First-principles data

- amorphous 2:1:3 indium-gallium-zinc oxide, Zn atom (bonded to 4 O; to 5 O without the defect; 2.53 Å from the defect) at interstitial H (charge -1; as H on metal; nearest metals Zn at 1.7 Å, Zn at 1.7 Å, Zn at 2.5 Å, Zn at 2.7 Å and In at 3.0 Å): LAK on r²SCAN geometries (remark: such values missed their lab check; a learned potential made the glass; usually not the lowest form at this charge; includes a lasting rearrangement of the glass) ⁶⁷Zn quadrupole coupling constant (C_Q) 30.5 MHz
- amorphous 2:1:2 indium-gallium-zinc oxide, Zn atom (bonded to 4 O at 1.91 to 2.03 Å), defect-free, melt-quenched sample 7: r2SCAN (remark: such values missed their lab check; a learned potential made the glass) ⁶⁷Zn quadrupole coupling constant (C_Q) 28.0 MHz, quadrupole asymmetry parameter η 0.75
- amorphous Ga-Zn mixed oxide with a molar Ga-to-Zn ratio of 1:2, Zn atom (bonded to 4 O; 3.47 Å from the defect) at an O vacancy holding one H (charge +1; as H on metal; the missing O was bonded to 1 Ga and 3 Zn; nearest metals Ga at 1.8 Å, Zn at 2.0 Å, Zn at 2.3 Å, Zn at 3.1 Å and Ga at 3.4 Å): HSE06 on r²SCAN geometries (remark: such values missed their lab check; a learned potential made the glass; includes a lasting rearrangement of the glass) ⁶⁷Zn quadrupole coupling constant (C_Q) 25.6 MHz
- amorphous 1:3:6 indium-gallium-zinc oxide, Zn atom (bonded to 4 O; 2.37 Å from the defect) at an O vacancy (charge 0; the missing O was bonded to 1 Ga and 3 Zn; nearest metals Zn at 1.4 Å, Ga at 1.6 Å, Zn at 2.4 Å, Zn at 2.6 Å and Zn at 3.3 Å): LAK on r²SCAN geometries (remark: such values missed their lab check; a learned potential made the glass; includes a lasting rearrangement of the glass) ⁶⁷Zn quadrupole coupling constant (C_Q) 15.2 MHz
- amorphous Ga-Zn mixed oxide with a molar Ga-to-Zn ratio of 1:5, Zn atom (bonded to 4 O; 3.72 Å from the defect) at an O vacancy holding one H (charge +1; as H on metal; the missing O was bonded to 2 Ga and 1 Zn; nearest metals Ga at 1.7 Å, Zn at 2.0 Å, Ga at 2.9 Å, Zn at 3.1 Å and Ga at 3.4 Å): LAK on r²SCAN geometries (remark: such values missed their lab check; a learned potential made the glass) ⁶⁷Zn quadrupole coupling constant (C_Q) 28.1 MHz
- amorphous 1:1:4 indium-gallium-zinc oxide, Zn atom (bonded to 4 O; 1.89 Å from the defect) at an O vacancy (charge +2; the missing O was bonded to 4 Zn; nearest metals Zn at 1.9 Å, Zn at 2.0 Å, Zn at 2.2 Å, Zn at 2.5 Å and Zn at 3.4 Å): r2SCAN (remark: such values missed their lab check; a learned potential made the glass; includes a lasting rearrangement of the glass) ⁶⁷Zn quadrupole coupling constant (C_Q) -20.1 MHz, quadrupole asymmetry parameter η 0.31
- amorphous In-Ga-Zn oxide (In:Ga:Zn = 3:2:1), Zn atom (bonded to 5 O; 3.55 Å from the defect) at interstitial H (charge +1; as a hydroxyl; nearest metals Ga at 2.4 Å, Ga at 2.6 Å, Ga at 2.6 Å, In at 2.6 Å and In at 2.9 Å): r2SCAN (remark: such values missed their lab check; a learned potential made the glass) ⁶⁷Zn quadrupole coupling constant (C_Q) -10.0 MHz, quadrupole asymmetry parameter η 0.50
- amorphous In-Zn oxide (In:Zn = 1:5), Zn atom (bonded to 4 O; 2.64 Å from the defect) at an O vacancy holding one H (charge -1; as H on metal; the missing O was bonded to 4 Zn; nearest metals Zn at 1.7 Å, Zn at 1.8 Å, Zn at 1.9 Å, Zn at 2.1 Å and Zn at 3.2 Å): r2SCAN (remark: such values missed their lab check; a learned potential made the glass; it may ionize in a larger cell; metals trap two of the electrons, and in HSE06 such forms are almost never as stable as charge +1) ⁶⁷Zn quadrupole coupling constant (C_Q) 16.9 MHz, quadrupole asymmetry parameter η 0.66
- amorphous In-Zn oxide (In:Zn = 1:3), Zn atom (bonded to 5 O; 3.62 Å from the defect) at an O vacancy (charge +2; the missing O was bonded to 1 In and 3 Zn; nearest metals Zn at 2.3 Å, In at 2.3 Å, Zn at 2.6 Å, Zn at 2.7 Å and Zn at 2.7 Å): r2SCAN (remark: such values missed their lab check; a learned potential made the glass; the sign means little, as η is near 1) ⁶⁷Zn quadrupole coupling constant (C_Q) 20.1 MHz, quadrupole asymmetry parameter η 0.96
- amorphous In-Zn mixed oxide with a molar In-to-Zn ratio of 1:2, Zn atom (bonded to 4 O; 3.20 Å from the defect) at an O vacancy holding one H (charge -1; as H on metal; the missing O was bonded to 4 Zn; nearest metals Zn at 1.7 Å, Zn at 1.8 Å, Zn at 2.3 Å, Zn at 3.2 Å and Zn at 3.4 Å): LAK on r²SCAN geometries (remark: such values missed their lab check; a learned potential made the glass; it may ionize in a larger cell; metals trap two of the electrons, and in HSE06 such forms are almost never as stable as charge +1; includes a lasting rearrangement of the glass) ⁶⁷Zn quadrupole coupling constant (C_Q) -16.2 MHz
- amorphous 2:3:1 indium-gallium-zinc oxide, Zn atom (bonded to 5 O at 2.01 to 2.19 Å), defect-free, melt-quenched sample 3: r2SCAN (remark: such values missed their lab check; a learned potential made the glass) ⁶⁷Zn quadrupole coupling constant (C_Q) -9.3 MHz, quadrupole asymmetry parameter η 0.85
- amorphous Ga-Zn oxide (Ga:Zn = 1:1), Zn atom (bonded to 3 O; 3.72 Å from the defect) at an O vacancy (charge +2; the missing O was bonded to 1 Ga and 2 Zn; nearest metals Ga at 2.3 Å, Zn at 2.4 Å, Zn at 2.9 Å, Ga at 2.9 Å and Ga at 3.1 Å): LAK on r²SCAN geometries (remark: such values missed their lab check; a learned potential made the glass) ⁶⁷Zn quadrupole coupling constant (C_Q) 48.5 MHz
- amorphous 1:4:1 indium-gallium-zinc oxide, Zn atom (bonded to 4 O; 3.66 Å from the defect) at interstitial H (charge -1; as H on metal; nearest metals Ga at 1.7 Å, Zn at 1.9 Å, Zn at 2.6 Å, Ga at 3.1 Å and Ga at 3.3 Å): LAK on r²SCAN geometries (remark: such values missed their lab check; a learned potential made the glass; usually not the lowest form at this charge) ⁶⁷Zn quadrupole coupling constant (C_Q) 21.7 MHz
- amorphous 1:1:2 indium-gallium-zinc oxide, Zn atom (neighbours O at 1.94, 1.94 and 2.03 Å; H at 1.76 Å; nearest metal In at 3.08 Å; 1.76 Å from the defect) at an O vacancy holding two H (charge +2; as one H on metal and a hydroxyl; the missing O was bonded to 2 In and 2 Zn; nearest metals Zn at 1.9 Å, In at 2.2 Å, In at 2.5 Å, Zn at 2.6 Å and Ga at 3.3 Å): HSE06 on r²SCAN geometries (remark: such values missed their lab check; a learned potential made the glass) ⁶⁷Zn quadrupole coupling constant (C_Q) -22.2 MHz, quadrupole asymmetry parameter η 0.68
- amorphous Ga-Zn mixed oxide with a molar Ga-to-Zn ratio of 2:1, Zn atom (bonded to 4 O at 1.95 to 2.09 Å), defect-free, melt-quenched sample 5: HSE06 on r²SCAN geometries (remark: such values missed their lab check; a learned potential made the glass) ⁶⁷Zn quadrupole coupling constant (C_Q) 22.2 MHz
- InGaZnO4 quenched into the amorphous state at 3 K ps⁻¹, Zn atom (bonded to 5 O at 1.97 to 2.21 Å), defect-free, melt-quenched sample 6: r2SCAN (remark: such values missed their lab check; a learned potential made the glass) ⁶⁷Zn quadrupole coupling constant (C_Q) 12.1 MHz, quadrupole asymmetry parameter η 0.72
- amorphous 5:1:3 indium-gallium-zinc oxide, Zn atom (bonded to 4 O; 2.81 Å from the defect) at interstitial H (charge -1; as a hydroxyl; nearest metals Zn at 2.5 Å, Zn at 2.8 Å, In at 2.8 Å, In at 2.8 Å and Zn at 2.8 Å): LAK on r²SCAN geometries (remark: such values missed their lab check; a learned potential made the glass; it may ionize in a larger cell; metals trap two of the electrons, and in HSE06 such forms are almost never as stable as charge +1; includes a lasting rearrangement of the glass) ⁶⁷Zn quadrupole coupling constant (C_Q) 22.7 MHz
- amorphous In-Zn mixed oxide with a molar In-to-Zn ratio of 1:1, Zn atom (bonded to 4 O at 1.96 to 2.00 Å) (the higher in coupling of 2 such), defect-free, melt-quenched sample 6: HSE06 on r²SCAN geometries (remark: such values missed their lab check; a learned potential made the glass) ⁶⁷Zn quadrupole coupling constant (C_Q) 21.9 MHz
- amorphous In-Zn mixed oxide with a molar In-to-Zn ratio of 2:1, Zn atom (bonded to 4 O at 1.90 to 2.00 Å), defect-free, melt-quenched sample 3: r2SCAN (remark: such values missed their lab check; a learned potential made the glass) ⁶⁷Zn quadrupole coupling constant (C_Q) 21.6 MHz, quadrupole asymmetry parameter η 0.81
- amorphous 1:2:1 indium-gallium-zinc oxide, Zn atom (bonded to 4 O; 2.92 Å from the defect) at an O vacancy with one H 3.9 Å away (charge -1; as H on metal; the missing O was bonded to 2 Ga and 1 Zn; the metals nearest to the vacant site are Ga at 1.3 Å, Ga at 2.1 Å, In at 2.1 Å, Ga at 3.3 Å and Ga at 3.4 Å): r2SCAN (remark: such values missed their lab check; a learned potential made the glass; metals trap two of the electrons, and in HSE06 such forms are almost never as stable as charge +1) ⁶⁷Zn quadrupole coupling constant (C_Q) -23.9 MHz, quadrupole asymmetry parameter η 0.64